Simulation summary

Q: What does GGA-PBEsol give for magnesium diffusion along the CSL heterointerface of Mo(110) and Ti-terminated TiN(111) (commensurate 14:13 interface supercell, rotated 0.8°, TiN strained 0.2%/-2.7%) (remark: the same calculation in r2SCAN missed its lab check; an idealized interface)?
A: The migration energy of the Mg–vacancy pair on Mo sites along [1̄11] is 1.59 eV, the migration energy of the Mg–vacancy pair on Mo sites along [11̄2] is 1.59 eV, the activation energy for migration of the Mg interstitial or interstitialcy along [1̄11] is 0.68 eV and the activation energy for migration of the Mg interstitial or interstitialcy along [11̄2] is 0.68 eV.

Task: estimate the r²SCAN result for Mg diffusion in the Mo bulk (remark: this method missed its lab check).
Answer: Em of the Mg–vacancy complex on Mo sites 1.40 eV